Computed values

crystal	space group	method	distance to the next valence band [eV]
HgCd₂Te₂Se	Cmc2₁	r2SCAN+rVV10	0.00
CsThBS₄	P2₁/m	r2SCAN+rVV10	0.03
BaTeSe	C2	r2SCAN+rVV10	0.19
Sr₂BeZrS₅	Cmc2₁	r²SCAN	0.00
TlPdInF6	C2	r²SCAN	0.46
Ca₄SbNSe	Cmcm	r2SCAN+rVV10	0.01
C₆S₄I₄	P-1	r2SCAN+rVV10	0.43
Lu₂CI₂	P-3m1	r2SCAN+rVV10	0.00
NaGa₄I₅	I4/m	r2SCAN+rVV10	0.31
ordered Mg₀.₅Hg₀.₅SO₄	C2/m	r²SCAN	0.22
MgAl2O4	Pnma	r²SCAN	0.12
RbNaOsO₄	I-4	r²SCAN	1.98
Cu2PdCl4	I4/m	r²SCAN	0.00
NiGeS₃	C2/m	r2SCAN+rVV10	0.13
Rb₂SiTeSeS	C2/m	r2SCAN+rVV10	0.00
CdSn₂Br₆	R-3m	r2SCAN+rVV10	0.00